DFT results

DFT (r2SCAN) run on Sc4GeTe3 (Cmmm, orthorhombic) finished: magnetic moment per atom = 0.00 μB per atom